clean α-Al2O3(0001) slab, surface Al atom (bonded to 3 O, and to O of the adsorbate; 0.3 Å above the adsorbate-free surface's top heavy atom) beside reacted hexafluoroacetylacetone (enol) (split into C5HF6O2 (on Al) and H (on O)), adsorbate coverage of 0.73 per nm² / PBEsol ΔSCF on r2SCAN+rVV10 geometries (remark: its lab check passed, but had no case like this; other products may be lower) / core-level Al 2p3/2 binding-energy shift (relative to the substrate's own line): 0.31 eV